Simulation summary

MS2 predicts that AlNbO4 (P-4m2) has a theoretical band gap of 2.34 eV.